- wurtzite AlN with P replacing N at the 180° domain wall on (11-20), armchair inversion domain boundary, charge state 0, one defect per 107 Å² of wall area: r²SCAN on r²SCAN+rVV10 geometries (remark: not checked against measurements) defect–wall interaction energy, with attraction counted as positive 0.029 eV, absolute value of the defect energy difference between the two domains 0.000 eV
- F_O defect at the (11-20) 180° domain wall in R3c LiNbO3, Y-type domain wall, defect charge +1, position (0.625, 0.875, 0.25) referred to the paraelectric parent's rhombohedral cell, one defect per 82 Å² in the wall plane: PBEsol on r²SCAN+rVV10 geometries (remark: not checked against measurements; uncorrected for its images' field, which can attract the wall) defect–wall interaction energy, with attraction counted as positive 0.177 eV, absolute value of the defect energy difference between the two domains 0.014 eV
- W_Nb defect at the (11-20) 180° domain wall in R3c LiNbO3, Y-type domain wall, defect charge +1, position (0.5, 0.5, 0.5) referred to the paraelectric parent's rhombohedral cell, one defect per 82 Å² in the wall plane: PBEsol on r²SCAN+rVV10 geometries (remark: not checked against measurements; uncorrected for its images' field, which can attract the wall) defect–wall interaction energy, with attraction counted as positive 0.031 eV, absolute value of the defect energy difference between the two domains 0.002 eV
- Y dopant on the Hf site at the 180° (010) domain wall in orthorhombic Pca2_1 HfO2, sign-flipped tetragonal distortion, zero polar-layer shift, Pbca-like at the wall, q = -1, defect at x = 0, y = 0, z = 0 of the nonpolar parent cell, areal density 1/(53 Å²) on the wall: r²SCAN on r²SCAN+rVV10 geometries (remark: not checked against measurements; uncorrected for its images' field, which can attract the wall) defect–wall interaction energy, with attraction counted as positive 0.044 eV, absolute value of the defect energy difference between the two domains 0.000 eV
- wurtzite AlN with Zr replacing Al at the 180° domain wall on (10-10), IDB* boundary (zigzag), defect carrying charge +1, sheet density of one defect per 93 Å²: PBEsol on r²SCAN+rVV10 geometries (remark: not checked against measurements; uncorrected for its images' field, which can attract the wall) defect–wall interaction energy, with attraction counted as positive 0.032 eV, absolute value of the defect energy difference between the two domains 0.000 eV
- Zr dopant on the Hf site at the 180° (110) domain wall in orthorhombic Pca2_1 Hf0.5Zr0.5O2, with the tetragonal pattern reversed and the polar layers in register, cations ordered in planes that alternate along c, charge 0, defect at (0, 0, 0) of the non-polar parent's cell, one defect per 74 Å² of wall: PBEsol on r²SCAN+rVV10 geometries (remark: not checked against measurements) defect–wall interaction energy, with attraction counted as positive 0.000 eV, absolute value of the defect energy difference between the two domains 0.000 eV
- wurtzite AlN with Sc replacing Al at the 180° domain wall on (10-10), zigzag inversion domain boundary IDB*, -2% biaxial strain in the basal plane, charge state 0, one defect per 92 Å² of wall area: LDA on r²SCAN+rVV10 geometries (remark: not checked against measurements) defect–wall interaction energy, with attraction counted as positive 0.017 eV, absolute value of the defect energy difference between the two domains 0.000 eV
- V_O at the 180° (010) DW in polar o-phase HfO2 (Pca2_1), with the tetragonal pattern reversed and the polar layers in register, which is locally Pbca, at +1% biaxial strain across the polar axis, charge +2, defect at (0.25, 0.25, 0.25) of the non-polar parent's cell, 4-fold O site, one defect per 53 Å² of wall: r²SCAN on r²SCAN+rVV10 geometries (remark: not checked against measurements; uncorrected for its images' field, which can attract the wall) defect–wall interaction energy, with attraction counted as positive 0.001 eV, absolute value of the defect energy difference between the two domains 0.001 eV
- Al-doped Pca21 HfO2 (Al_Hf + V_O pair at a head-to-tail 90° DW, wall plane (011)), a twin that exchanges b and c, by the operation (a,c,b), charge +1, defect at (0, 0, 0) and (0.25, -0.25, -0.25) of the non-polar parent's cell, 3-fold O site, one defect per 74 Å² of wall: PBEsol on r²SCAN+rVV10 geometries (remark: not checked against measurements; the periodic cell distorts the wall's potential step; the wall slides freely from some places; uncorrected for its images' field, which can attract the wall) defect–wall interaction energy, with attraction counted as positive 0.783 eV
- wurtzite GaN with Zn replacing Ga at the 180° domain wall on (10-10), IDB* boundary (zigzag), defect carrying charge -1, sheet density of one defect per 99 Å²: r²SCAN on r²SCAN+rVV10 geometries (remark: not checked against measurements; uncorrected for its images' field, which can attract the wall) defect–wall interaction energy, with attraction counted as positive 0.061 eV, absolute value of the defect energy difference between the two domains 0.000 eV
- Be in place of Hf at the 180° domain wall on (010) in polar orthorhombic (Pca21) Hf0.5Zr0.5O2, with the tetragonal pattern reversed and the polar layers in register, which is locally Pbca, cations ordered in planes that alternate along c, charge -2, defect at (0, 0, 0) of the non-polar parent's cell, one defect per 53 Å² of wall: LDA on r²SCAN+rVV10 geometries (remark: not checked against measurements; the two domains differ here, though by symmetry they shouldn't; uncorrected for its images' field, which can attract the wall) defect–wall interaction energy, with attraction counted as positive -0.018 eV, absolute value of the defect energy difference between the two domains 0.027 eV
- wurtzite GaN with As replacing N at the 180° domain wall on (21-30), IDB* wall with one kink per 2.5 unit cells, moving by kink propagation, q = 0, wall area per defect 87 Å²: r²SCAN on r²SCAN+rVV10 geometries (remark: not checked against measurements) defect–wall interaction energy, with attraction counted as positive 0.042 eV, absolute value of the defect energy difference between the two domains 0.000 eV
- Sm dopant on the Hf site at the 180° (010) domain wall in orthorhombic Pca2_1 Hf0.5Zr0.5O2, Pbca-like DW, reversed tetragonal mode, in-register polar layers, c-layered cations, q = -1, defect at nonpolar parent position (0, 0, 0), ADW = 53 Å² per defect: r²SCAN on r²SCAN+rVV10 geometries (remark: not checked against measurements; uncorrected for its images' field, which can attract the wall) defect–wall interaction energy, with attraction counted as positive 0.059 eV, absolute value of the defect energy difference between the two domains 0.000 eV
- wurtzite AlN with Y replacing Al at the 180° domain wall on (11-20), armchair inversion domain boundary, charge state 0, one defect per 107 Å² of wall area: r²SCAN+rVV10 (remark: not checked against measurements) defect–wall interaction energy, with attraction counted as positive 0.034 eV, absolute value of the defect energy difference between the two domains 0.000 eV
- wurtzite ZnO with Mg replacing Zn at the 180° domain wall on (10-10), IDB* boundary (zigzag), defect carrying charge 0, sheet density of one defect per 101 Å²: r²SCAN+rVV10 (remark: not checked against measurements) defect–wall interaction energy, with attraction counted as positive 0.019 eV, absolute value of the defect energy difference between the two domains 0.000 eV
- Sr on the Ba site at the 180° ferroelectric domain wall on the (100) plane in tetragonal BaTiO3, epitaxially strained to SrTiO3 (a and b fixed), charge state q = 0, defect at fractional coordinates (0, 0, 0) of the non-polar parent cell, one defect per 65 Å² of wall: HSE06 on r²SCAN+rVV10 geometries (remark: not checked against measurements) defect–wall interaction energy, with attraction counted as positive 0.000 eV, absolute value of the defect energy difference between the two domains 0.000 eV
- wurtzite AlN with B replacing Al at the 180° domain wall on (10-10), zigzag inversion domain boundary IDB*, -2% biaxial strain in the basal plane, charge state 0, one defect per 92 Å² of wall area: r²SCAN on r²SCAN+rVV10 geometries (remark: not checked against measurements) defect–wall interaction energy, with attraction counted as positive 0.238 eV, absolute value of the defect energy difference between the two domains 0.000 eV
- V_O at the 180° (010) DW in polar o-phase ZrO2 (Pca2_1), opposite tetragonal distortion in the two domains, polar layers in registry, Pbca at the wall, q = 0, defect at (0.25, 0.25, 0.25) in the paraelectric parent cell, 4-fold O site, areal defect density 1/(54 Å²): HSE06 on r²SCAN+rVV10 geometries (remark: not checked against measurements) defect–wall interaction energy, with attraction counted as positive 0.020 eV, absolute value of the defect energy difference between the two domains 0.001 eV
- Ta dopant on the Hf site at the 180° (010) domain wall in orthorhombic Pca2_1 Hf0.5Zr0.5O2, Pbca-like DW, reversed tetragonal mode, in-register polar layers, c-layered cations, q = +1, defect at nonpolar parent position (0, 0, 0), ADW = 53 Å² per defect: LDA on r²SCAN+rVV10 geometries (remark: not checked against measurements; uncorrected for its images' field, which can attract the wall) defect–wall interaction energy, with attraction counted as positive -0.004 eV, absolute value of the defect energy difference between the two domains 0.001 eV
- wurtzite AlN with Ga replacing Al at the 180° domain wall on (10-10), IDB* boundary (zigzag), defect carrying charge 0, sheet density of one defect per 93 Å²: LDA on r²SCAN+rVV10 geometries (remark: not checked against measurements) defect–wall interaction energy, with attraction counted as positive 0.001 eV, absolute value of the defect energy difference between the two domains 0.000 eV
- lanthanum replacing hafnium paired with a vacancy of oxygen at the 180-degree domain wall on (010) in polar orthorhombic (Pca21) HfO2, tetragonal mode flipped at the wall with zero polar-layer shift (local Pbca stacking), total defect charge +1, sites (0, 0, 0) and (0.25, -0.25, 0.25) of the nonpolar prototype cell, 3-fold O site, areal pair density 1/(53 Å²): r²SCAN on r²SCAN+rVV10 geometries (remark: not checked against measurements; the defect's form is only metastable; a lower form on the path isn't counted; uncorrected for its images' field, which can attract the wall) defect–wall interaction energy, with attraction counted as positive -0.040 eV
- oxygen vacancy located in the (100) 180° domain wall of tetragonal BaTiO3, epitaxially strained to SrTiO3 (a and b fixed), charge state q = +2, defect at fractional coordinates (0.5, 0.5, 0) of the non-polar parent cell, one defect per 65 Å² of wall: r²SCAN on r²SCAN+rVV10 geometries (remark: not checked against measurements; the defect partly reverses its neighbours; uncorrected for its images' field, which can attract the wall) defect–wall interaction energy, with attraction counted as positive 0.033 eV, absolute value of the defect energy difference between the two domains 0.001 eV
- Ga dopant on the Zr site at the 180° (010) domain wall in orthorhombic Pca2_1 ZrO2, sign-flipped tetragonal distortion, zero polar-layer shift, Pbca-like at the wall, q = -1, defect at x = 0, y = 0, z = 0 of the nonpolar parent cell, areal density 1/(54 Å²) on the wall: r²SCAN+rVV10 (remark: not checked against measurements; uncorrected for its images' field, which can attract the wall) defect–wall interaction energy, with attraction counted as positive 0.001 eV, absolute value of the defect energy difference between the two domains 0.001 eV
- V_Al–O_N complex at the 180° (21-30) domain wall in wurtzite AlN, IDB* wall with one kink per 2.5 unit cells, moving by kink propagation, q = -2, defect sites (0.333, 0.667, 0) and (-0.333, 0.333, 0) in the non-polar parent cell, wall area per defect 82 Å²: HSE06 on r²SCAN+rVV10 geometries (remark: not checked against measurements; uncorrected for its images' field, which can attract the wall) defect–wall interaction energy, with attraction counted as positive 0.573 eV, absolute value of the defect energy difference between the two domains 0.000 eV
- wurtzite ZnO with Ga replacing Zn at the 180° domain wall on (21-30), IDB* wall with one kink per 2.5 unit cells, moving by kink propagation, q = +1, wall area per defect 89 Å²: r²SCAN on r²SCAN+rVV10 geometries (remark: not checked against measurements; uncorrected for its images' field, which can attract the wall) defect–wall interaction energy, with attraction counted as positive 0.083 eV, absolute value of the defect energy difference between the two domains 0.001 eV
- F dopant on the O site at the 180° (010) domain wall in orthorhombic Pca2_1 HfO2, opposite tetragonal distortion in the two domains, polar layers in registry, Pbca at the wall, q = +1, defect at (0.25, 0.75, 0.25) in the paraelectric parent cell, 3-fold O site, areal defect density 1/(53 Å²): r²SCAN+rVV10 (remark: not checked against measurements; uncorrected for its images' field, which can attract the wall) defect–wall interaction energy, with attraction counted as positive 0.000 eV, absolute value of the defect energy difference between the two domains 0.000 eV
- proton bound to oxygen at the 180-degree domain wall on (100) in polar orthorhombic (Pca21) ZrO2, tetragonal mode preserved across the wall, polar layers in registry, charge state +1, defect at (0.25, 0.75, 0.25) in the nonpolar parent cell, 3-fold coordinated O site, one defect per 51 Å² of wall: r²SCAN on r²SCAN+rVV10 geometries (remark: not checked against measurements; the fixed cell favours places midway through a step; uncorrected for its images' field, which can attract the wall) defect–wall interaction energy, with attraction counted as positive -0.008 eV
- wurtzite GaN with Ca replacing Ga at the 180° domain wall on (10-10), IDB* boundary (zigzag), defect carrying charge -1, sheet density of one defect per 99 Å²: LDA on r²SCAN+rVV10 geometries (remark: not checked against measurements; uncorrected for its images' field, which can attract the wall) defect–wall interaction energy, with attraction counted as positive 0.216 eV, absolute value of the defect energy difference between the two domains 0.000 eV
- Al-doped Pca21 Hf0.5Zr0.5O2 (Al_Hf + V_O pair at a head-to-tail 90° DW, wall plane (011)), a twin that exchanges b and c, by the operation (a,c,b), cations ordered in planes that alternate along a, charge +1, defect at (0, 0, 0) and (0.25, -0.25, -0.25) of the non-polar parent's cell, 3-fold O site, one defect per 75 Å² of wall: HSE06 on r²SCAN+rVV10 geometries (remark: not checked against measurements; the periodic cell distorts the wall's potential step; the wall slides freely from some places; uncorrected for its images' field, which can attract the wall) defect–wall interaction energy, with attraction counted as positive 0.805 eV
- Lu in place of Ga at the 180° domain wall on (10-10) in wurtzite GaN, the zigzag inversion boundary IDB*, charge 0, one defect per 99 Å² of wall: r²SCAN+rVV10 (remark: not checked against measurements) defect–wall interaction energy, with attraction counted as positive 0.096 eV, absolute value of the defect energy difference between the two domains 0.000 eV
- Y in place of Zr at the 180° domain wall on (100) in polar orthorhombic (Pca21) ZrO2, with the tetragonal pattern reversed and the polar layers in register, charge -1, defect at (0, 0, 0) of the non-polar parent's cell, one defect per 51 Å² of wall: r²SCAN on r²SCAN+rVV10 geometries (remark: not checked against measurements; uncorrected for its images' field, which can attract the wall) defect–wall interaction energy, with attraction counted as positive 0.093 eV, absolute value of the defect energy difference between the two domains 0.000 eV
- co-substituted Si_Al–C_N pair at the 180° (11-20) DW in wurtzite-phase AlN, IDB in the armchair configuration, complex in the 0 charge state occupying (0.333, 0.667, 0) and (-0.333, 0.333, 0) of the nonpolar parent structure, one every 107 Å² of wall: LDA on r²SCAN+rVV10 geometries (remark: not checked against measurements) defect–wall interaction energy, with attraction counted as positive 0.034 eV, absolute value of the defect energy difference between the two domains 0.000 eV